DFT results

1. sodium iron hydride (Na₂FeH₄) (Fmmm), spins parallel: DFT (LDA) density of states within about 0.4 eV of the Fermi level 0.409 states/eV per atom, spin polarisation near the Fermi level -63.58 %, largest spin moment on one atom 0.902 μB